First-principles data

HSE06 gives intermetallic ErZrBi in P4/nmm (at p = 3 GPa) a magnetic moment of 0.77 μB per atom.

BEEF-vdW predicts that the barium bismuth selenide Ba6Bi3Se2 in I4/mmm has a density of states within about 0.4 eV of the Fermi level of 0.407 states/eV per atom.

WC gives aluminum selenide in Imm2 a hole mass (harmonic mean over directions) of 0.896 m_e.

PET-OMat-S (machine-learned potential) predicts that Si3Ge7 in I-4m2 has a lowest optical phonon at the zone centre (negative if imaginary) of 64.53 cm⁻¹.